We ran r2SCAN+U+rVV10 shifted to the HSE06 gap on monoclinic Fe$_2$RuBr$_8$ (C2/m, no. 12) and found that its n at 589 nm along the indicatrix axis 13° from the crystallographic c axis is 1.07, its refractive index along the b axis at 589 nm is 2.12 and its 589 nm refractive index along an indicatrix axis inclined at 13° to a is 2.92.
We ran r2SCAN shifted to the HSE06 gap on monoclinic Sr$_2$V$_2$O$_4$(SeO$_3$)$_3$ (P2$_1$/c, no. 14) and found that its refractive index along the b axis at 589 nm is 1.89, its n at 589 nm along the indicatrix axis 26° from the crystallographic c axis is 1.92 and its 589 nm refractive index along an indicatrix axis inclined at 33° to a is 2.03.
When monoclinic La$_4$Ti$_5$Si$_4$O$_{22}$ (C2/m, no. 12) is calculated with r2SCAN+U shifted to the HSE06 gap, the 589 nm refractive index along an indicatrix axis inclined at 38° to a is 1.66, the index of refraction at 589 nm along a principal axis tilted 38° from b is 1.86 and the index of refraction at 589 nm for light polarized perpendicular to the ab-plane is 2.06.
We ran r2SCAN shifted to the HSE06 gap on RuLi2F6 (P42/mnm, No. 136) and found that its ordinary refractive index at 589 nm is 1.63 and its refractive index along the c axis at 589 nm is 1.67.
We ran r2SCAN shifted to the HSE06 gap on monoclinic Na$_2$SnO$_3$ (C2/c, no. 15) and found that its index of refraction at 589 nm for light polarized perpendicular to the ab-plane is 1.77, its refractive index along the a axis at 589 nm is 1.81 and its refractive index along the b axis at 589 nm is 1.81.
When triclinic C$_{14}$H$_{12}$ClNO$_3$ (P$\bar{1}$, no. 2) is calculated with r2SCAN+rVV10 shifted to the HSE06 gap, the n at 589 nm along the indicatrix axis 43° from the crystallographic c axis is 1.63, the 589 nm refractive index along an indicatrix axis inclined at 35° to a is 1.84 and the index of refraction at 589 nm along a principal axis tilted 33° from b is 2.19.
When orthorhombic AgFe(SeO$_3$)$_2$ (Pna2$_1$, no. 33) is calculated with r2SCAN+U shifted to the HSE06 gap, the refractive index along the a axis at 589 nm is 2.05, the refractive index along the b axis at 589 nm is 2.14 and the refractive index along the c axis at 589 nm is 2.10.
When tetragonal AgI (P4/nmm, no. 129) is calculated with r2SCAN+rVV10 shifted to the HSE06 gap, the ordinary refractive index at 589 nm is 2.39 and the refractive index along the c axis at 589 nm is 2.47. Measurements on AgI (hexagonal, P63mc) find a refractive index of 2.21 (at 589 nm, in the basal plane, 298 K). Measurements on AgI (iodyrite, P63mc) find a refractive index of 2.22 (single crystal, at 589 nm, along c).
We ran r2SCAN shifted to the HSE06 gap on triclinic CuGeF$_6$ (P$\bar{1}$, no. 2) and found that its 589 nm refractive index along an indicatrix axis inclined at 61° to a is 1.45, its index of refraction at 589 nm along a principal axis tilted 33° from b is 1.48 and its n at 589 nm along the indicatrix axis 47° from the crystallographic c axis is 1.49.
When monoclinic CoC$_4$O$_4$·6H$_2$O (P2$_1$/c, no. 14) is calculated with r2SCAN+U+rVV10 shifted to the HSE06 gap, the refractive index along the b axis at 589 nm is 1.57, the n at 589 nm along the indicatrix axis 25° from the crystallographic c axis is 1.60 and the 589 nm refractive index along an indicatrix axis inclined at 31° to a is 1.82.
When Ga3AlN4 (Pm) is calculated with r2SCAN shifted to the HSE06 gap, the refractive index along the b axis at 589 nm is 2.20, the refractive index along the c axis at 589 nm is 2.21 and the refractive index along the a axis at 589 nm is 2.24.
When triclinic C$_{24}$H$_{26}$O$_6$S$_2$ (P$\bar{1}$, no. 2) is calculated with r2SCAN+rVV10 shifted to the HSE06 gap, the n at 589 nm along the indicatrix axis 45° from the crystallographic c axis is 1.62, the 589 nm refractive index along an indicatrix axis inclined at 18° to a is 1.85 and the index of refraction at 589 nm along a principal axis tilted 40° from b is 2.00.
When orthorhombic MgAlVS$_4$ (Imma, no. 74) is calculated with r2SCAN shifted to the HSE06 gap, the refractive index along the a axis at 589 nm is 3.10, the refractive index along the b axis at 589 nm is 2.47 and the refractive index along the c axis at 589 nm is 2.40.
We ran r2SCAN+rVV10 shifted to the HSE06 gap on triclinic NaSCN·2H$_2$O (P$\bar{1}$, no. 2) and found that its index of refraction at 589 nm along a principal axis tilted 31° from b is 1.53, its 589 nm refractive index along an indicatrix axis inclined at 24° to a is 1.54 and its n at 589 nm along the indicatrix axis 34° from the crystallographic c axis is 1.94.
When rhombohedral BiRhF$_6$ (R$\bar{3}$, no. 148) is calculated with r2SCAN shifted to the HSE06 gap, the ordinary refractive index at 589 nm is 1.77 and the refractive index along the c axis at 589 nm is 1.81.
We ran r2SCAN+U shifted to the HSE06 gap on triclinic V$_2$O$_3$ (P$\bar{1}$, no. 2) and found that its 589 nm refractive index along an indicatrix axis inclined at 29° to a is 2.39, its index of refraction at 589 nm along a principal axis tilted 39° from b is 2.47 and its index of refraction at 589 nm along a principal axis tilted 53° from b is 2.51.
We ran r2SCAN shifted to the HSE06 gap + spin-orbit coupling on tetragonal FrPb$_2$Cl$_5$ (I4/mcm, no. 140) and found that its ordinary refractive index at 589 nm is 2.14 and its refractive index along the c axis at 589 nm is 2.05.
When monoclinic NiPu$_2$O$_8$ (C2/m, no. 12) is calculated with r2SCAN shifted to the HSE06 gap, the index of refraction at 589 nm for light polarized perpendicular to the ab-plane is 2.14, the refractive index along the b axis at 589 nm is 3.18 and the refractive index along the a axis at 589 nm is 3.27.
We ran r2SCAN+rVV10 shifted to the HSE06 gap on orthorhombic Ca$_2$SiTe$_4$ (Pnma, no. 62) and found that its refractive index along the a axis at 589 nm is 2.69, its refractive index along the b axis at 589 nm is 2.63 and its refractive index along the c axis at 589 nm is 2.76.
We ran r2SCAN shifted to the HSE06 gap + spin-orbit coupling on orthorhombic K$_2$BiMoO$_4$(PO$_4$) (Ibca, no. 73) and found that its refractive index along the a axis at 589 nm is 1.87, its refractive index along the b axis at 589 nm is 1.90 and its refractive index along the c axis at 589 nm is 1.87.
When orthorhombic Cs$_5$AsS$_4$Cl$_2$ (Amm2, no. 38) is calculated with r2SCAN+rVV10 shifted to the HSE06 gap, the refractive index along the a axis at 589 nm is 1.83, the refractive index along the b axis at 589 nm is 1.82 and the refractive index along the c axis at 589 nm is 1.82.
When orthorhombic LiAc$_2$HS$_3$ (Immm, no. 71) is calculated with r2SCAN shifted to the HSE06 gap, the refractive index along the a axis at 589 nm is 2.55, the refractive index along the b axis at 589 nm is 2.50 and the refractive index along the c axis at 589 nm is 2.60.
We ran r2SCAN+rVV10 shifted to the HSE06 gap on K2Cu2NpTe4 (C2/m) and found that its 589 nm refractive index along an indicatrix axis inclined at 6° to a is 1.66, its index of refraction at 589 nm along a principal axis tilted 17° from b is 2.65 and its n at 589 nm along the indicatrix axis 27° from the crystallographic c axis is 2.76.
We ran r2SCAN+U shifted to the HSE06 gap on Ta3Mo(PO4)6 (R3) and found that its ordinary refractive index at 589 nm is 1.86 and its refractive index along the c axis at 589 nm is 1.85.